- HfNI3* on Hf/N-terminated HfN(100): rev-vdW-DF2 minimum adsorbate–surface Hf–N distance 2.17 Å, shortest bond from adsorbate Hf to surface Hf 3.01 Å, minimum adsorbate–surface I–Hf distance 2.98 Å, minimum adsorbate–surface N–Hf distance 1.97 Å, maximum Hf-I bond length within the adsorbate 3.12 Å, intra-adsorbate Hf–N bond length 1.89 Å